DFT results

[DFT-PBEsol] K₂TlBi₃S₆ in C2/m (remark: doubtful: it relaxed to a cell whose proportions differ from the given one's by over 8%): energy of formation = -0.71 eV/atom
[DFT-PBEsol] C49 hafnium disilicide, (001) surface, film thickness 3.6 Å: work function = 4.35 eV; vs experimental value: HfSi2 (Cmcm): work function = 4.51 eV (298 K)
[DFT-PBEsol] 6R-CaSi2 in R-3m, Cd substituting for Ca, 1 in 8: density of states within about 0.4 eV of the Fermi level = 0.217 states/eV per atom
[DFT-PBE] Ni₃Al₄ in C2/m, (001) surface, film thickness 9.1 Å: work function = 4.43 eV